gaseous HfH3Cl, name: chlorotrihydridohafnium by binary-encounter-Bethe (BEB) theory on Hartree-Fock orbitals with an ωB97M-V threshold (remark: not checked against measurements; Hartree-Fock's electronic state may differ from DFT's) → total EI cross section (12 eV) 0.222 Å², total EI cross section (15 eV) 1.51 Å², total EI cross section (20 eV) 3.99 Å², total EI cross section (30 eV) 6.80 Å², total EI cross section (50 eV) 8.61 Å², total EI cross section (70 eV) 8.81 Å²
gaseous PdF2, name: palladium difluoride by binary-encounter-Bethe (BEB) theory on Hartree-Fock orbitals with an ωB97M-V threshold (remark: not checked against measurements; Hartree-Fock's electronic state may differ from DFT's; a ground state's spin is unsure) → total EI cross section (12 eV) 0.00342 Å², total EI cross section (15 eV) 0.0939 Å², total EI cross section (20 eV) 0.942 Å², total EI cross section (30 eV) 2.86 Å², total EI cross section (50 eV) 4.86 Å², total EI cross section (70 eV) 5.69 Å²
gaseous n-C3F7, name: heptafluoropropyl radical by binary-encounter-Bethe (BEB) theory on Hartree-Fock orbitals with an ωB97M-V threshold (remark: not checked against measurements) → total EI cross section (12 eV) 0.0693 Å², total EI cross section (15 eV) 0.187 Å², total EI cross section (20 eV) 0.584 Å², total EI cross section (30 eV) 3.28 Å², total EI cross section (50 eV) 7.13 Å², total EI cross section (70 eV) 9.02 Å²
gaseous CClBr3, name: tribromochloromethane by binary-encounter-Bethe (BEB) theory on Hartree-Fock orbitals with an ωB97M-V threshold (remark: not checked against measurements) → total EI cross section (12 eV) 0.394 Å², total EI cross section (15 eV) 2.66 Å², total EI cross section (20 eV) 6.58 Å², total EI cross section (30 eV) 11.6 Å², total EI cross section (50 eV) 15.4 Å², total EI cross section (70 eV) 15.9 Å²